Calculated properties

| formula | case | theory | remark | Fermi level above the monoclinic ZrO2 VBM at which charge states +2 and +1 have equal formation energy [eV] |
|---|---|---|---|---|
| vacant O site near the interface of (001)-oriented monoclinic ZrO2 on amorphous SiO2 | 1.8 Å into the monoclinic ZrO2 from interface 2, at a site bonded to 3 Zr | HISS | one site in one model; not converged with the cell's size; the same calculation in HSE06 missed its lab check | 4.76 |